DFT results

transition state for gas-phase oxidative addition of CH3CH2I to IrCl(CO)3 to give Ir(C2H5)ClI(CO)3, reaction path with spin multiplicity 1 by ωB97X-D3(BJ) -> breaking C–I bond length 2.63 angstrom, bond order (Mayer) of the C–I bond undergoing cleavage 0.61, Ir···C separation in the nascent bond 2.72 angstrom, forming-bond Ir-C Mayer BO 0.26, Ir···I separation in the nascent bond 2.76 angstrom, forming-bond Ir-I Mayer BO 0.46